## rhombohedral yttrium oxyfluoride, Se dopant on an O site
r2SCAN with HSE06 band edges results
remark: the host's gap may be too narrow
(+2/0) transition level above the valence band: 1.97 eV
(+2/0) transition level below the conduction band: 4.67 eV

## baddeleyite-type hafnium oxide, defect pair of a W dopant on a Hf site and a La dopant on a Hf site, energetically preferred configuration in each charge state
DD-r2SCAN results
remark: not checked against measurements
(+1/0) donor level above the valence band: 3.44 eV
pressure coefficient of the (+1/0) transition level relative to the valence band maximum: 4 meV/GPa
pressure coefficient of EC − ε(+1/0): 4 meV/GPa

## zinc-blende gallium arsenide, Mo dopant on a Ga site, energetically preferred configuration in each charge state
DD-r2SCAN results
remark: the spin is unsure
(+1/0) donor level above the valence band: 0.88 eV
pressure coefficient of the (+1/0) transition level relative to the valence band maximum: -14 meV/GPa
pressure coefficient of EC − ε(+1/0): 128 meV/GPa

## interstitially incorporated Ni in amorphous TiSi₂O₆, mean of per-cell minimum-energy sites
PBEsol on r2SCAN geometries results
remark: not checked against measurements; a learned potential made the glass; an electronic state is unsure
(+1/0) donor level above the valence band: 1.91 eV

## alpha-Al2O3 (R-3c), interstitial Fe, net spin 2 μB at charge +2 and 3 μB at charge +1, in a metastable form at charge +2
HSE06 results
remark: a lower electronic state was found
(+2/+1) double donor level above the valence band: 4.06 eV
(+2/+1) double donor level below the conduction band: 4.05 eV

## zircon-type ZrSiO₄, Na dopant on a Zr site
DD-RSH-CAM results
remark: a charge may not be stable
(+3/+2) triple donor level above the valence band: 1.24 eV
(+3/+2) triple donor level below the conduction band: 6.75 eV
(+2/+1) double donor level above the valence band: 1.26 eV
(+2/+1) double donor level below the conduction band: 6.74 eV

## bixbyite In2O3 (Ia-3), Hf on In's site next to Mg on In's site, in its lowest form at each charge
HSE06 results
remark: not checked against measurements
(+1/0) donor level above the valence band: 0.40 eV
pressure coefficient of the (+1/0) transition level relative to the valence band maximum: -9 meV/GPa
pressure coefficient of EC − ε(+1/0): 46 meV/GPa

## 4H-silicon carbide, defect pair of a vanadium dopant on a Si site and a C-on-Si antisite, energetically preferred configuration in each charge state
r²SCAN results
remark: its two charges lie on unlike sites or axes; not checked against measurements
(+1/0) donor level above the valence band: 0.79 eV
pressure coefficient of the (+1/0) transition level relative to the valence band maximum: 8 meV/GPa
pressure coefficient of EC − ε(+1/0): -6 meV/GPa

## Zn₄SeS₃ (P4̄3m, #215), Ta dopant on a Zn site, ordered phase of the alloy
DD-RSH-CAM results
remark: spin-orbit coupling matters here, and is left out; less sure for a partly filled d or f shell
(+3/+2) triple donor level above the valence band: 0.86 eV
(+3/+2) triple donor level below the conduction band: 2.85 eV
(+2/+1) double donor level above the valence band: 1.43 eV
(+2/+1) double donor level below the conduction band: 2.28 eV
(+1/0) donor level above the valence band: 3.13 eV
(+1/0) donor level below the conduction band: 0.58 eV

## HfZrO4 (Pc), Fe on Hf's site, net spin 4 μB at charge +2 and 5 μB at charge +1, in a metastable form at charge +1
r²SCAN results
remark: the same atoms are lower as another defect; the host itself traps this carrier about as well; this method missed its lab check
(+2/+1) double donor level above the valence band: 0.49 eV
(+2/+1) double donor level below the conduction band: 3.97 eV

## cubic aluminum antimonide, Ba dopant on an Al site
DD-RSH-CAM results
remark: not converged with the cell's size; spin-orbit coupling matters here, and is left out; this method missed its lab check
(+1/0) donor level above the valence band: 0.41 eV
(+1/0) donor level below the conduction band: 1.38 eV

## rock-salt magnesium oxide, defect pair of a Ti dopant on a Mg site and a Sc dopant on a Mg site, energetically preferred configuration in each charge state
HSE06 results
remark: not checked against measurements
(+1/0) donor level above the valence band: 5.67 eV
pressure coefficient of the (+1/0) transition level relative to the valence band maximum: 7 meV/GPa
pressure coefficient of EC − ε(+1/0): 58 meV/GPa

## Au_ad on free-standing ML BiOCl
HSE06 results
remark: a shallow level, mostly set by the cell's size; depends on the cell's size; the same atoms are lower as another defect; one charge is never the lowest in HSE06 (negative U); such values missed their lab check
(+1/0) donor level above the valence band: 3.61 eV
(+1/0) donor level below the conduction band: 0.16 eV
absolute (+1/0) transition level (vacuum level = 0): -4.57 eV

## CaF2 (Fm-3m), interstitial F, net spin 1 μB at charge 0 and 0 μB at charge -1
DD-r2SCAN results
(0/-1) acceptor level above the valence band: 4.15 eV
(0/-1) acceptor level below the conduction band: 8.61 eV

## indium gallium zinc oxide (R3m, #160), Co interstitial
r2SCAN with HSE06 band edges results
remark: a lower state may be missing; less sure for a partly filled d or f shell; the host's gap may be too narrow
(+2/+1) double donor level above the valence band: 2.48 eV
(+2/+1) double donor level below the conduction band: 0.55 eV

## 2H-aluminum nitride, defect pair of a Zr dopant on an Al site and a B dopant on an Al site, energetically preferred configuration in each charge state
DD-r2SCAN results
remark: not checked against measurements
(+1/0) donor level above the valence band: 4.86 eV
pressure coefficient of the (+1/0) transition level relative to the valence band maximum: 7 meV/GPa
pressure coefficient of EC − ε(+1/0): 37 meV/GPa

## quartz (silica) (P3₂21, #154), defect pair of a P dopant on a Si site and a C dopant on an O site, energetically preferred configuration in each charge state
r²SCAN results
remark: not checked against measurements
(+1/0) donor level above the valence band: 2.37 eV
pressure coefficient of the (+1/0) transition level relative to the valence band maximum: 9 meV/GPa
pressure coefficient of EC − ε(+1/0): 84 meV/GPa

## GaAlSb₂ (P4̄m2, #115), N interstitial, ordered phase of the alloy
G0W0@r2SCAN + r2SCAN+rVV10 relaxation energies results
remark: a lower state may be missing; spin-orbit coupling matters here, and is left out; not converged with the cell's size; not checked against measurements
(0/-1) acceptor level above the valence band: 0.60 eV

## Mg3CdTe4 (P-43m), B on Cd's site, an ordered alloy
DD-RSH-CAM results
remark: spin-orbit coupling matters here, and is left out; this method missed its lab check
(+1/-1) transition level above the valence band: 2.65 eV
(+1/-1) transition level below the conduction band: 0.71 eV

## β-silicon nitride, defect pair of a N-site vacancy and an O dopant on a N site, at N sites with 3 Si neighbors (average 1.73 Å) and 3 Si neighbors (average 1.74 Å), spin moment 0 μB in the +2 charge state and 1 μB in the +1 charge state, with the +1 charge state in a metastable structure
r²SCAN results
remark: one charge is never the lowest (negative U); the pair isn't bound at some charges; this method missed its lab check
(+2/+1) double donor level above the valence band: 2.44 eV
(+2/+1) double donor level below the conduction band: 2.54 eV

## Ni on W's site beside a vacancy of Se in free-standing monolayer 2H-WSe2
dielectric-dependent range-separated hybrid r2SCAN results
remark: such values missed their lab check
(+1/0) donor level above the valence band: 0.57 eV
(+1/0) donor level below the conduction band: 2.01 eV
absolute (+1/0) transition level (vacuum level = 0): -5.20 eV
(0/-1) acceptor level above the valence band: 1.61 eV
(0/-1) acceptor level below the conduction band: 0.97 eV
absolute (0/-1) transition level (vacuum level = 0): -4.16 eV

## zinc-blende indium phosphide, Cu dopant on an In site
r2SCAN+rVV10 with HSE06 band edges results
remark: less sure for a partly filled d or f shell; this method missed its lab check
(-1/-2) double acceptor level above the valence band: 0.80 eV
(-1/-2) double acceptor level below the conduction band: 0.62 eV

## C-type lanthanum oxide, F interstitial
DD-RSH-CAM results
remark: r2SCAN misplaces the host's 4f levels; a lower state may be missing; the guest may have taken a host atom's site; the host's gap may be too wide; this method missed its lab check
(+1/-1) transition level above the valence band: 2.18 eV
(+1/-1) transition level below the conduction band: 4.04 eV

## Sn_W–H_ad complex in free-standing monolayer 2H-WS₂
HSE06 results
remark: the same atoms are lower as another defect; such values missed their lab check
(+1/0) donor level above the valence band: 0.36 eV
(+1/0) donor level below the conduction band: 2.00 eV
absolute (+1/0) transition level (vacuum level = 0): -5.76 eV
(0/-1) acceptor level above the valence band: 1.20 eV
(0/-1) acceptor level below the conduction band: 1.16 eV
absolute (0/-1) transition level (vacuum level = 0): -4.91 eV

## diamond cubic silicon, defect pair of S on a lattice site and C on a lattice site, net spin moment: 1 μB for charge +1, 0 μB for charge 0
DD-r2SCAN results
(+1/0) donor level above the valence band: 0.43 eV
(+1/0) donor level below the conduction band: 0.72 eV

## BiSbTe₃ (P2/m, #10), C interstitial, ordered phase of the alloy
HSE06 results
remark: an unsure finite-size correction; a lower state may be missing; spin-orbit coupling matters here, and is left out; a charge may not be stable; this method missed its lab check
(+4/+3) transition level above the valence band: 0.05 eV
(+4/+3) transition level below the conduction band: 0.59 eV

## MgZnSe₂ (P4̄m2, #115), Ta interstitial, ordered phase of the alloy
DD-RSH-CAM results
remark: a lower state may be missing; spin-orbit coupling matters here, and is left out; less sure for a partly filled d or f shell; a charge may not be stable; an unsure finite-size correction; this method missed its lab check
(+5/+4) transition level above the valence band: 0.06 eV
(+5/+4) transition level below the conduction band: 3.70 eV

## Al8SbAs7 (F-43m), Re on Al's site, an ordered alloy, on the 16e site with 3 As + 1 Sb neighbours at a mean 2.49 Å
G0W0@r2SCAN + r2SCAN relaxation energies results
remark: spin-orbit coupling matters here, and is left out; less sure for a partly filled d or f shell; not converged with the cell's size; not checked against measurements
(+1/0) donor level above the valence band: 0.85 eV

## zinc-blende AlAs (F-43m), Be on Al's site next to Be on Al's site, in its lowest form at each charge
DD-r2SCAN results
remark: the pair may not be bound; not checked against measurements
(-1/-2) double acceptor level above the valence band: 0.54 eV
pressure coefficient of the (-1/-2) transition level relative to the valence band maximum: -5 meV/GPa
pressure coefficient of EC − ε(-1/-2): -13 meV/GPa

## InAlP2 (P-4m2), interstitial Au
DD-RSH-CAM results
remark: a lower state may be missing; spin-orbit coupling matters here, and is left out; less sure for a partly filled d or f shell; a charge may not be stable; this method missed its lab check
(+1/0) donor level above the valence band: 1.72 eV
(+1/0) donor level below the conduction band: 0.66 eV
(0/-1) acceptor level above the valence band: 1.79 eV
(0/-1) acceptor level below the conduction band: 0.58 eV

## zinc-blende ZnSe (F4̄3m, #216), Sn dopant on a Zn site, net spin moment: 0 μB for charge +2, 1 μB for charge +1
r²SCAN results
remark: this method missed its lab check
(+2/+1) double donor level above the valence band: 0.78 eV
(+2/+1) double donor level below the conduction band: 1.10 eV

## Nb on Pd's site in free-standing monolayer PdSe2 (pentagonal)
rev-vdW-DF2 results
remark: such values missed their lab check
(+1/0) donor level above the valence band: 0.18 eV
(+1/0) donor level below the conduction band: 1.21 eV
absolute (+1/0) transition level (vacuum level = 0): -5.42 eV